## InGaAlSb3 (indium gallium aluminum antimonide) (space group Imm2)
HSE06@PBE results
calculated band-gap energy: 0.88 eV

## pyrite-type ZnSe2 (1 1 0) surface (space group Pa-3), film 4.5 angstroms in thickness
DFT-PBE results
E_surf: 0.20 J/m2

## γ-GaSe (space group R3m), sheet, 2 layers
rev-vdW-DF2 results
⟨d_NN⟩: 2.469 Å
thickness excluding van der Waals radii: 12.86 Å
average interlayer spacing: 8.040 Å

## Sb4 Se3 Te3 (space group Pm), two-dimensional crystal, 1L
HSE06@PBE results
calculated band-gap energy: 0.88 eV
lab value: bulk Sb2Se1.5Te1.5 (alloy): optical gap = 0.09 eV (optical properties)